Q: What does r²SCAN give for niobium vanadium tin carbide (Nb2V4Sn3C3) in C2/c?
A: The number of electrons in occupied 5p states per Sn atom is 2.8, the centroid of the occupied Sn 5p PDOS (EF = 0) is -3.84 eV, the number of electrons in occupied 2p states per C atom is 3.3 and the centroid of the occupied C 2p PDOS (EF = 0) is -4.48 eV.